DFT results

We ran GGA-PBEsol on the (100) tetragonal Lu₂Ni₂In surface [P4/mbm] (slab thickness = 10.8 Å) and found that its surface energy is 1.57 J m⁻².
We ran PET-OMAD-S (machine-learned potential) on the (100) surface of MoAl [P4/nmm] (6.4 Å film) and found that its surface energy is 2.69 J m⁻².
We ran HSE on the (101̄0) hexagonal KCoCl₃ surface [P6₃/mmc] (slab thickness = 17.7 Å) (remark: doubtful: the reference from which the result counts may be unsound) and found that its surface energy is 0.01 J m⁻².
When the (100) surface of LaNiAgSi2 [P4/nmm] (6.3 Å film) is calculated with DFT-LDA (remark: doubtful: it includes the strain energy of another functional's geometry), the surface energy is 1.66 J m⁻².
When the (100) tetragonal CaAuAl surface [P4/nmm] (slab thickness = 19.3 Å) is calculated with r2SCAN+SOC, the surface energy is 1.00 J m⁻².
We ran PET-OMat-S (machine-learned potential) on the (110) monoclinic Ba₃Zn₂Ge₄ surface [C2/m] (slab thickness = 8.2 Å) and found that its surface energy is 0.54 J m⁻².
When the (110) tetragonal TaNb₄Mn₅ surface [P4/mmm] (slab thickness = 8.6 Å) is calculated with r²SCAN, the surface energy is 2.46 J m⁻².
We ran PET-OMAD-S (machine-learned potential) on the (110) tetragonal Sr₂SbBr surface [I4₁/amd] (slab thickness = 9.2 Å) and found that its surface energy is 0.56 J m⁻².